At the r²SCAN level, Co substituting for Ti at the (011) twin boundary in C54 TiSi2 (substituting on the most compressed Ti site, one solute atom per 1.13 nm², with a the shortest axis and c the longest) (remark: not checked against measurements) shows a solute segregation energy, referenced to a substitutional site in bulk TiSi2 (negative values favour segregation) of 0.03 eV.